Simulation summary

Calculations on vacancy-mediated Mg self-diffusion in Y<sub>4</sub>MgRh<sub>3</sub>O<sub>12</sub> (P-1, triclinic) (path: the easiest) with r2SCAN on a learned potential's paths yield a migration barrier by its own sites alone of 6.85 eV.
With r2SCAN, we obtain for an isolated As impurity in ErCd<sub>3</sub> (Cmcm, orthorhombic) (remark: it replaces Cd) a heat of solution at saturation of 1.67 eV and a change of volume of -2.8 Å³ per solute atom.
With r2SCAN, we obtain for a (1 0 0)-oriented surface of Y<sub>6</sub>PtSe<sub>2</sub>S<sub>3</sub> (C2/m, monoclinic) (top layer Y<sub>2</sub>SeS, then Y<sub>2</sub>PtS) a tensile surface stress averaged over directions of 1.6 N/m.
Calculations on a Mg vacancy defect in Mg<sub>3</sub>MoN<sub>4</sub> (Pmn2<sub>1</sub>, orthorhombic) (Wyckoff position 2a (0, 0.16, 0)) with r2SCAN with HSE06 band edges (remark: further charges may be stable) yield a transition level above valence band (-1/-2) of 1.47 eV and a transition level below conduction band (-1/-2) of 2.78 eV.
Calculations on a neutral O vacancy defect in Ca<sub>2</sub>B<sub>6</sub>O<sub>11</sub> (dicalcium hexaborate) (P2<sub>1</sub>/c, monoclinic) (4e (0.4, 0.12, 0.1), O-rich environment) with r2SCAN yield a unrelaxed formation energy of 6.98 eV and a change of net moment of 0.0 μB.
Calculations on CaAuAl<sub>4</sub>Ge<sub>2</sub> (R-3m, rhombohedral) with r2SCAN yield a computed band gap with spin-orbit coupling of 0.00 eV.
Calculations on a (1110)-oriented surface of CdZn<sub>4</sub>O<sub>5</sub> (I-4m2, tetragonal) (top layer CdZn<sub>4</sub>O<sub>5</sub>, then CdZn<sub>4</sub>O<sub>5</sub>, from the bulk band edges) with r2SCAN yield an ionization potential of 5.95 eV.
Calculations on a (10-11)-oriented surface of CaCu5-type SrPt<sub>5</sub> (top layer a half-occupied layer of Pt, then Pt and SrPt<sub>2</sub>) with r2SCAN yield a surface energy of 1.76 J/m².